First-principles data

We ran DFT-r2SCAN on Cu2PtRuO5 (Cmmm) and found that its atomic volume is 12 A^3/atom.

When Al3Mn2 (#139) is calculated with r²SCAN+rVV10, the crystallographic density Dx is 4.49 g/cm³, the formation energy ΔEcp relative to the most competing phases is 35 meV per atom, the cohesive energy per atom is 3.89 eV/atom and the electronic density of states at the Fermi level N(EF) is 0.34 per eV per atom.

We ran diffusion Monte Carlo on cohesion (with LDA's fixed nodes, against r²SCAN) on ISbSr2 (#166) and found that its change in cohesive energy on going from DFT to diffusion QMC is -0.02 eV/atom.

We ran r²SCAN+rVV10 on O7Zr3 (#11) and found that its atomic volume is 11 A^3/atom.